First-principles data

When an N atom (in C11H24HfN3; bonded to 2 C and Hf; N-C 1.45 Å, N-Hf 2.08 Å) of reacted HfCp(NMe2)3 (turned into C11H24HfN3 (with H from the slab, on O)) on hydroxylated (001) surface of anatase TiO2 with 4.7 terminal OH groups per nm² (adsorbed at an areal density of 0.78/nm²) is calculated with PBEsol ΔSCF on r2SCAN+rVV10 geometries (remark: not checked against measurements; the real surface's full reconstruction is left out; other products may be lower), the N 1s core-level shift relative to N bonded to 2 C and one Hf in gas-phase CpHf(NMe2)3 is -0.19 eV.
We ran PBEsol at r2SCAN's lattice on the C_i-Te_Si complex in silicon (q = +2, point group C1) and found that its length of the shortest C–Si bond at the defect center in a supercell of 64 lattice sites with single-k-point sampling is 1.804 Å.
We ran r2SCAN+rVV10 on adsorption system of SiCl2 on hydroxylated HfO2(-111) (monoclinic phase), 2.3 terminal and 2.3 bridging OH nm^-2 (associative (non-dissociative) adsorption at 0.76 nm⁻²) (remark: at best metastable, as a reacted form is lower in r2SCAN+rVV10) and found that its shortest Cl(adsorbate)-Hf(surface) bond length is 2.69 Å, its shortest Si(adsorbate)-O(surface) bond length is 1.79 Å and its largest Si-Cl bond length change upon adsorption is 0.324 Å.
We ran PBE0-D3(BJ)//ωB97X-D3(BJ) on the reaction B(SiCl3)Cl2(g) + e⁻ → BCl2(g) + SiCl3⁺(g) + 2e⁻ (remark: not checked against measurements) and found that its 0 K thermochemical threshold energy is 11.55 eV.
We ran r2SCAN+rVV10 on ruthenocene (RuCp2) on the adsorbate-free Ti(0001) surface (associative (non-dissociative) adsorption at 0.84 nm⁻²) (remark: partly dissociated, with a bond stretched by over 18%; may include a change of the slab's magnetic state; the slab's magnetism is unchecked; the slab's magnetism is probably much exaggerated; at best metastable, as a reacted form is lower in r2SCAN+rVV10) and found that its shortest Ru(adsorbate)-Ti(surface) bond length is 2.52 Å, its shortest C(adsorbate)-Ti(surface) bond length is 2.10 Å, its shortest H(adsorbate)-Ti(surface) bond length is 2.01 Å, its largest Ru-C bond length change upon adsorption is 1.060 Å, its largest change in d(C–C) from the free to the adsorbed molecule is 0.155 Å and its largest C-H bond length change upon adsorption is 0.073 Å.
We ran PBE0-D3(BJ)//ωB97X-D3(BJ) on gaseous IrCp(PH3) (name: (cyclopentadienyl)(phosphine)iridium) (remark: not checked against measurements) and found that its vertical ionization energy is 6.39 eV, its first adiabatic ionization energy is 6.16 eV, its electron affinity (vertical) is 0.55 eV, its adiabatic electron affinity is 0.86 eV and its negative-ion vertical detachment energy is 1.05 eV.
When cubic HgBa [Pm-3m] (geometry optimized at the r²SCAN level) is calculated with r2SCAN with spin–orbit coupling + Boltzmann transport with a constant mean free path (remark: not checked against measurements), the orbital MR (B ⊥ I, Bλ = 100 T nm, three-axis average) is 0.39 %, the orbital MR (B ⊥ I, Bλ = 1000 T nm, three-axis average) is 24 %, the ordinary (orbital) longitudinal magnetoresistance averaged over three axes at a field–mean-free-path product of 100 T nm is 0.055 % and the ordinary (orbital) longitudinal magnetoresistance averaged over three axes at a field–mean-free-path product of 1000 T nm is 1.8 %.
We ran r²SCAN on an In atom (bonded to 5 O at 2.12 to 2.31 Å) in a-InGaZnO4 at a low density of 4.75 g/cm³ (pristine structure from quench run 4) (remark: such values missed their lab check, which had only other elements; a learned potential made the glass) and found that its ¹¹⁵In NQCC (C_Q) is -174 MHz and its asymmetry parameter of the nuclear quadrupole interaction is 0.62.
When H at a subsurface interstitial site of Ru(0001) (1.7 × 10¹⁴ H atoms/cm², most stable position down to a depth of 2.15 Å) is calculated with rev-vdW-DF2, the lowest of the three vibrational frequencies of H (host atoms fixed) is 694 cm⁻¹, the middle of three vibrational eigenfrequencies with only the H atom free to move is 1107 cm⁻¹ and the highest of the three H normal-mode frequencies in a rigid host is 1111 cm⁻¹.
When Ruddlesden-Popper-type Sr2TiO4 ((001) film clamped to the lattice of SrMoO3, space group Fmm2, the ideal Ruddlesden-Popper cell's axes a ≤ b) is calculated with LDA (remark: not checked against measurements; its symmetry isn't settled), the lattice parameter a is 3.919 Å, the cell length b is 3.919 Å, the cell length c is 12.205 Å, the V/f.u. is 93.73 Å^3 and the mean metal–anion–metal bridging angle between octahedra is 179.4 deg.
We ran ωB97M-V//ωB97X-D3(BJ) on OH⁻ formation from Pb(OH)4 by gas-phase DEA with loss of neutral Pb(OH)3 (remark: not checked against measurements) and found that its 0 K thermochemical threshold energy is 0.79 eV.
When an isolated pair of neutral Ca and Co atoms (lowest electronic state found, spin-unrestricted) is calculated with scalar-relativistic r2SCAN, the ⟨S²⟩(R = 0.2 Å) is 3.77, the ⟨S²⟩(R = 0.25 Å) is 0.76, the ⟨S²⟩(R = 0.3 Å) is 0.77, the ⟨S²⟩(R = 0.35 Å) is 0.76, the ⟨S²⟩(R = 0.4 Å) is 3.75 and the ⟨S²⟩(R = 0.45 Å) is 3.75.
When wurtzite AlN co-doped with Mg (4.17% of cation sites) and Si (4.17% of cation sites) (stress-free, Al44Mg2Si2N48 SQS supercell, one configuration) is calculated with r2SCAN+rVV10, the piezoelectrically stiffened longitudinal sound velocity along the c axis is 11.13 km/s.
When the reaction Si2H6(g) → SiH3* + SiH3* (dissociative adsorption; SiH3 goes to the P atom and SiH3 to the Si atom) at the two atoms of one dimer (bare Si and bare P) on otherwise H-terminated Si(001)-(2×1) (surface supercell of 2.36 nm²) is calculated with r2SCAN+rVV10, the d(Si-P) of the new bond, product is 2.25 Å and the new Si-Si bond length in the product is 2.34 Å.
We ran r2SCAN+rVV10 on t-ZrO2:Mg (P42/nmc) with 3.12% Mg on the cation sublattice and 1.56% charge-compensating V_O on the O sublattice (in-plane lattice fixed to the polar phase's (001) plane at -1% biaxial strain, most stable orientation of this phase, one Zr31MgO63 special quasirandom structure) (remark: not checked against measurements) and found that its tr(ε∞)/3 is 5.03.
We ran ωB97M-V//ωB97X-D3(BJ) on the gas-phase dissociation Hf(EtCp)(NMe2)2⁺ (rearranged) → Hf(NMe2)2 + EtCp⁺ (remark: not checked against measurements; a ground state's spin is unsure) and found that its dissociation energy at 0 K is 7.23 eV.
When Ir(F) Σ11 (113)/[1-10] symmetric tilt grain boundary, fcc Ir host with F at the boundary (lowest-energy site, one solute atom per 0.86 nm²) is calculated with r²SCAN, the shortest F–Ir interatomic distance involving the solute is 2.04 Å, the net Bader charge of the F solute is -0.65 e and the Voronoi volume of the F solute is 15.1 Å^3.
When antipolar orthorhombic (Pbca) Hf0.5Zr0.5O2 with Ga on 6.25% of the cation sites and compensating vacancies on 1.56% of the O sites (clamped to the polar phase's (001) plane at -1% biaxial strain, in its own lowest orientation, one quasi-random Hf15Zr15Ga2O63 cell) is calculated with PBEsol (remark: not checked against measurements), the pseudocubic short-axis length is 4.973 Å, the second-longest pseudocubic lattice parameter is 5.079 Å and the long-axis lattice parameter of the pseudocubic cell is 5.183 Å.
When the elementary step RuF4* → RuF3* + F* on the Al termination of RuAl(100) at 7.4 nm⁻² C precoverage (A = 1.07 nm²) is calculated with r2SCAN+rVV10//rev-vdW-DF2 (remark: the same calculation in rev-vdW-DF2 missed its lab check on clean surfaces' barriers; the layer has a lower arrangement that the search missed; the surface itself rearranges; the layer rearranges into a lower form than its reference; the search may have missed a lower arrangement of the layer; further bonds break past the saddle), the TS energy shift, covered minus clean surface, gas-referenced is -0.08 eV.
When the gas-phase reaction PH2(NMe2) → PH + HNMe2 is calculated with ωB97M(2)//PBE0-D3(BJ) (remark: not checked against measurements; the products need a change of spin), the one-step enthalpic barrier at 298 K is 214.8 kJ/mol.
We ran ωB97M-V//PBE0-D3(BJ) on the gas-phase reaction RuHCl2 → RuCl + HCl (remark: not checked against measurements; unsure, as CCSD(T) disagrees; spin-orbit coupling is treated only roughly) and found that its reaction enthalpy at 298 K is 179.7 kJ/mol, its Gibbs free energy of reaction at 298 K and 1 bar is 144 kJ/mol, its Gibbs free energy of reaction at 500 K and 1 bar is 119 kJ/mol and its Gibbs free energy of reaction at 700 K and 1 bar is 94 kJ/mol.
When the aqueous cleavage of the Ti-O bond of Ti(OH)3-OTi(OH)3 (a cluster model of TiO2) by HF2⁻ (3 further explicit waters, etchant at 1 mol/L, a path on which the metal first binds the new group) is calculated with ωB97M-V/SMD//B3LYP-D4 (remark: this method missed its lab check; includes the metal's uptake of water; the metal may hold too few waters; forms with a further bridge, which can be much lower, were left out), the electronic energy of the reactant complex relative to the isolated reactants is -76.0 kJ/mol, the electronic energy of the first transition structure (Ti–F formation accompanied by H transfer) measured from the reactants at infinite separation is -61.7 kJ/mol, the electronic energy of the 1st intermediate (target bond intact, non-water ligand added to the metal) minus the sum of the electronic energies of the isolated reactants is -117.9 kJ/mol, the second-transition-state electronic energy ΔE measured from the isolated reactants (Ti–F bond making) is -86.8 kJ/mol, the second-intermediate electronic energy (bond not yet cleaved, incoming non-water group coordinated to the metal, zero at infinitely separated reactants) is -149.7 kJ/mol and the ΔEel of the H-transfer transition state TS3 vs. separated reactants is -100.7 kJ/mol.
We ran B3LYP-D4/C-PCM on the third transition state in the aqueous cleavage of the Si-N bond of Si(NH2)3-NH2 (a cluster model of silicon nitride) by water (helped by H3PO4) (3 further explicit waters, etchant at 1 mol/L, associative path; at this point: 2 H transfers) and found that its Si-N bond distance (bond to the leaving group) is 1.985 Å and its modulus of the imaginary frequency ωi is 713 cm⁻¹.
We ran r²SCAN on the 12 O atoms (those within 4 Å of the defect) at an O vacancy holding one H (charge +1; as H on metal; the missing O was bonded to 1 In and 2 Zn; nearest metals Zn at 1.9 Å, In at 2.0 Å, Zn at 2.0 Å, In at 3.2 Å and Zn at 3.3 Å) in amorphous In-Zn oxide (In:Zn = 1:2) (remark: not checked against measurements; a learned potential made the glass; without the cell's charged background, about 0.2 eV higher per unit of positive charge) and found that its average O 1s XPS binding-energy shift (initial-state approximation, referenced to the same atoms without the defect) is 0.13 eV.